r2SCAN run on Mo at the Σ7 (21-30)[0001] symmetric tilt grain boundary in hcp Ru, substituting for Ru 1.1 Å from the boundary plane, one solute atom per 0.61 nm² (remark: this method missed its lab check) finished: segregation energy from a substitutional site in bulk Ru (negative if bound) = -0.26 eV